{"formula": "ZrCaGe2O7", "sg": "C2", "xc": "r²SCAN", "remark": "signs depend on the cell's orientation", "second-harmonic coefficient (d14) [pm/V]": -0.97, "second-harmonic coefficient (d23) [pm/V]": 0.95, "second-harmonic coefficient (d16) [pm/V]": -0.64, "second-harmonic coefficient (d22) [pm/V]": -0.55}
{"formula": "ordered CuGaTe1.5S0.5", "sg": "C2", "xc": "r²SCAN", "remark": "signs depend on the cell's orientation", "second-harmonic coefficient (d23) [pm/V]": 93.6, "second-harmonic coefficient (d14) [pm/V]": 89.5, "second-harmonic coefficient (d16) [pm/V]": -81.1, "second-harmonic coefficient (d22) [pm/V]": 21.0}
{"formula": "NaSrAs", "sg": "P-62m", "xc": "r²SCAN", "remark": "signs depend on the cell's orientation", "second-harmonic coefficient (d11) [pm/V]": 18.5}
{"formula": "Ti2ZrO6", "sg": "Cm", "xc": "r²SCAN", "remark": "signs depend on the cell's orientation", "second-harmonic coefficient (d11) [pm/V]": -8.03, "second-harmonic coefficient (d32) [pm/V]": -7.54, "second-harmonic coefficient (d33) [pm/V]": -2.83, "second-harmonic coefficient (d12) [pm/V]": -1.03, "second-harmonic coefficient (d13) [pm/V]": 0.50, "second-harmonic coefficient (d31) [pm/V]": -0.27}
{"formula": "TaInMg2N4", "sg": "I-42m", "xc": "r²SCAN", "remark": "signs depend on the cell's orientation", "second-harmonic coefficient (d14) [pm/V]": -8.57}
{"formula": "AlAgGeS4", "sg": "I-4", "xc": "r²SCAN", "remark": "signs depend on the cell's orientation", "second-harmonic coefficient (d14) [pm/V]": -15.3, "second-harmonic coefficient (d31) [pm/V]": 2.10}
{"formula": "LiGe2N3", "sg": "Cmc21", "xc": "r²SCAN", "remark": "signs depend on the cell's orientation", "second-harmonic coefficient (d31) [pm/V]": 4.67, "second-harmonic coefficient (d33) [pm/V]": -4.47, "second-harmonic coefficient (d32) [pm/V]": 1.75}
{"formula": "TiPtSi", "sg": "F-43m", "xc": "r²SCAN", "remark": "signs depend on the cell's orientation", "second-harmonic coefficient (d14) [pm/V]": 28.3}
{"formula": "LaNbO4", "sg": "Cmc21", "xc": "r²SCAN", "remark": "signs depend on the cell's orientation", "second-harmonic coefficient (d33) [pm/V]": 9.05, "second-harmonic coefficient (d31) [pm/V]": 5.09, "second-harmonic coefficient (d32) [pm/V]": 2.77}
{"formula": "ScY2LaSe6", "sg": "R3", "xc": "r²SCAN", "remark": "signs depend on the cell's orientation", "second-harmonic coefficient (d22) [pm/V]": -4.71, "second-harmonic coefficient (d11) [pm/V]": 4.50, "second-harmonic coefficient (d31) [pm/V]": -3.91, "second-harmonic coefficient (d33) [pm/V]": -3.18}
{"formula": "BiAgCaF6", "sg": "P4_2nm", "xc": "r²SCAN", "remark": "signs depend on the cell's orientation", "second-harmonic coefficient (d33) [pm/V]": 1.28, "second-harmonic coefficient (d31) [pm/V]": -0.33}
{"formula": "Cu2ZnSiSe3S", "sg": "Cm", "xc": "r²SCAN", "remark": "signs depend on the cell's orientation", "second-harmonic coefficient (d32) [pm/V]": 21.5, "second-harmonic coefficient (d31) [pm/V]": -13.2, "second-harmonic coefficient (d33) [pm/V]": 8.06, "second-harmonic coefficient (d11) [pm/V]": 5.67, "second-harmonic coefficient (d13) [pm/V]": -1.09, "second-harmonic coefficient (d12) [pm/V]": 0.03}